Simulation summary

Ta-W compound TaW7 [C2/m]
functional: PBE
average volume per atom: 16.2 Å³/atom

Hf4S2Se3Te3 [P3m1]
functional: r²SCAN+rVV10
average volume per atom: 26.6 Å³/atom